DFT results

Formula, Space group, Theory, K0 [GPa], measured
Hf3O, R-3c, r²SCAN, 158, -
Cu4Zn3Ga2, R-3m, r²SCAN, 113, -
TlNiAsO4, R-3, r²SCAN, 53, -
TiAuGa2, P4/mmm, r²SCAN, 131, -
Ta6Mo5Ir, Immm, r²SCAN, 251, -
TlScMo2O8, P-3m1, r²SCAN, 38, -
MgSeO4, Cmcm, r²SCAN+rVV10, 72, -
B11 TiAu, P4/nmm, r²SCAN, 156, -
zircon-type TbAsO4, -, r²SCAN, 144, -
Zr3Co8Ga, R3m, r²SCAN, 162, -
B1 BaO, -, r²SCAN+rVV10, 79, bulk modulus 69 GPa (NaCl type)
Ca5Sb3, P63/mcm, r²SCAN, 39, -
CuCd2GaSe4, I-42m, r²SCAN, 59, -
Sr(VO)2(PO4)2, Fdd2, r²SCAN+U, 117, -
BaAg2SiTe4, I222, r²SCAN+rVV10, 32, -
CaB2C6, Cmmm, r²SCAN+rVV10, 140, -